- Rh(111) (clean surface), surface Rh atom (bonded to 9 Rh, and to Mo of the adsorbate; 0.1 Å above the adsorbate-free surface's top heavy atom) beside reacted MoOCl4 (split into Cl2MoO (on Rh) and 2 × Cl (on Rh)), coverage 1.01 per nm²: r2SCAN+rVV10 (remark: other products may be lower) shortest Rh–Rh bond 2.66 Å, Rh-Rh bond length (max) 2.78 Å, interatomic distance of the Rh-Mo bond (substrate to adsorbate) 2.31 Å